Calculated properties

We ran DD-PBE0 on HSE06 geometries on the W_Hf–La_Hf pair in m-HfO₂ (spin-3/2 center with charge -2 and roughly C1 symmetry) and found that its N↑ − N↓ summed over all Hf atoms is 0.11 electrons, its N↑ − N↓ summed over all La atoms is 0.01 electrons, its N↑ − N↓ summed over all O atoms is 0.66 electrons and its N↑ − N↓ summed over all W atoms is 2.22 electrons.